DFT results

formula; space group; system; functional; remark; ZFS parameter D (spin-spin only) [MHz]; spin-spin ZFS parameter abs(E_SS) [MHz]
alpha-Al2O3; R-3c; Mg on Al's site next to N on O's site, charge 0, spin 1, about C1 symmetry; DD-PBE0 on HSE06 geometries; "such values missed their lab check; not corrected for spin contamination"; 44389; 389